Task: estimate the PBEsol result for Ti4VC2N3 [R3m, no. 160].
Answer: density of states within about 0.4 eV of the Fermi level 0.393 states/eV per atom

Q: What does PBEsol give for Fr2HCl [R-3m, no. 166]?
A: The bulk modulus is 11 GPa.